Computed values

crystal  symmetry  method  result  experimental value
hexagonal Hg3AsS4Cl  P63mc, No. 186  MS2  E_f -0.26 eV per atom  -
CrF3  R-3c  B3LYP  local spin moment on Cr 2.41 Bohr magnetons  ordered moment = 3 μB (for Cr, 4.2 K)